Computed values

According to r²SCAN, Sc3Cu2In4 (C2/m) has a mean Bader charge (Sc) of 1.41 e, a mean Bader charge (Cu) of -0.71 e and a mean Bader charge (In) of -0.70 e. At the HSE06 level, C$_{10}$H$_{14}$CuN$_{4}$O$_{12}$ (P-1, triclinic) shows a sizes of the largest moments within atomic spheres (Cu) of 0.76 μB. At the r2SCAN+U shifted to the HSE06 gap level, MgCrBO4 (Pnma) shows a refractive index at 589 nm (along a) of 1.82, a refractive index at 589 nm (along b) of 1.89 and a refractive index at 589 nm (along c) of 1.90. According to r²SCAN, NiPd14Te (Amm2) has a mean Bader basin volume (Ni) of 11.4 Å³, a mean Bader basin volume (Pd) of 15.2 Å³ and a mean Bader basin volume (Te) of 17.5 Å³.